* (100) RuNiGe2 surface (#4), film thickness 14.1 Å: PET-OMat-S (machine-learned potential) surface energy γ 1.33 J m⁻²
* (110) cubic zirconium mononitride surface, film thickness 13.0 Å: PET-OMat-S (machine-learned potential) surface energy γ 2.26 J m⁻²
* WRh3 (#194): r²SCAN (remark: doubtful: it includes the strain energy of another functional's geometry) E_f -0.26 eV/atom
* (001) beta-beryllia surface, film thickness 12.1 Å: RPBE+D3 computed bandgap energy 6.10 eV; vs experiment: bulk BeO (P63mc): band gap 10.6 eV
* (11-20) TiSiC2 surface (#186), film thickness 4.8 Å: PBE average distance from each atom to its closest neighbor 1.873 Å, slab thickness between the outermost nuclei 3.308 Å, separation of the closest pair of atoms 1.792 Å
* SnP, (100) film, about 12 Å thick: PBEsol lattice parameter a 3.819 Å, unit cell dimension b 5.915 Å, average distance from each atom to its closest neighbor 2.592 Å, distance between the outermost atomic planes 9.395 Å
* SnSi2Ge3 (#156), substitutional boron on the silicon site (site 1 of 2), B doping level: 25%: PBE computed energy of the lowest unoccupied state relative to the highest occupied state 0.000 eV
* Mg3ZnO4 (#221), substitutional silver on the zinc site, 1-in-4 replacement: PBEsol+D3(BJ)+U (remark: doubtful: the moment doesn't fit the electron count, so bands are partly filled on this k-mesh) computed max. energy gap near EF 1.697 eV, computed energy of the lowest unoccupied state relative to the highest occupied state 0.000 eV
* SnGeCSi5 (#1), neutral silicon-site vacancy (site 4 of 5), cell size N_atoms = 32: r²SCAN electronic density of states near the Fermi level (within about 0.4 eV) 0.154 states/eV per atom
* GaAl3 (Cmmm), Ge substituting for Al (next to 8 Al and 4 Ga), 1 in 24: PBEsol lattice parameter a 5.662 Å, unit cell dimension b 8.196 Å, lattice parameter c 2.840 Å, mean dopant–neighbour distance over the 12 closest atoms 2.878 Å, relative change in volume per atom 0.443 %
* C54 titanium digermanide: r²SCAN (remark: doubtful: it includes the strain energy of another functional's geometry) E_f -0.39 eV/atom
* (010) HfTi3N2 surface (#38), film thickness 10.4 Å: PET-OMAD-S (machine-learned potential) surface energy γ 2.06 J m⁻²
* (010) HfZrTiN3 surface (#44), film thickness 6.7 Å: r²SCAN work function 2.25 eV
* Ga6AsN5 (#157), substitutional lead on the gallium site (site 2 of 3), 1-in-18 replacement: PBE (remark: doubtful) total spin moment per cell 0.926 μ_B
* tantalum heminitride (Ta2N) (#164), (10-10) slab, film thickness 8.1 Å: r²SCAN (remark: doubtful: it includes the strain energy of another functional's geometry) surface energy γ 3.19 J m⁻²
* Ge2SSe (#160), neutral hydrogen interstitial defect, pure-element reservoirs, 28-atom supercell: PBEsol (remark: doubtful: it includes the strain energy of another functional's geometry) energy of formation 1.34 eV
* elemental silicon-I, neutral lattice vacancy, pure-element reservoirs, 32-atom supercell: LDA (remark: doubtful: it includes the strain energy of another functional's geometry) energy of formation 3.94 eV; vs experiment: Si (diamond, Fd-3m): vacancy formation energy 3.85 eV
* (010) Sb4SeTe5 surface (#8), film thickness 4.2 Å: PBE+D3(BJ) electron affinity (EA) 3.27 eV
* Bi2OS2 (P4/nmm), sheet, 1 layer: PBE+D3(BJ) VBM depth below vacuum 5.02 eV
* Sc2InN3 (#164), substitutional sulfur on the nitrogen site (next to 3 In and 3 Sc), 1-in-12 replacement: PBE substitutional energy 1.39 eV
* MoP (P-6m2), (11-20) surface, 8.0 Å film: PBE (remark: doubtful: it includes the strain energy of another functional's geometry) surface energy γ 2.43 J m⁻²
* (100) PtNiSi2 surface (#31), film thickness 10.6 Å: r²SCAN computed bandgap energy 0.00 eV
* Y2Sc2AlGaN6 (#5): vdW-DF-C09 effective mass of electrons 0.32 mₑ
* (110) zinc-blende aluminium arsenide surface, film thickness 4.1 Å: PBEsol electron affinity (EA) 3.79 eV; vs experiment: AlAs (zincblende, F-43m): electron affinity 3.5 eV (298 K)